formula  system  functional  remark  bond length d(Cl-Ti) [Å]  vertical distance above the highest heavy atom of the adsorbate-free surface [Å]
Ge(100)-(2×1) slab with one OH at the same end of every dimer in a row and one H at the opposite end  Cl atom (in Cl3Ti; bonded to Ti; one of 3 alike) of the adsorbed product of the step O-H* + TiCl4 → O-TiCl3* + HCl, areal coverage of 0.78 per square nanometer  r2SCAN+rVV10  the product may have lower forms  2.20  0.6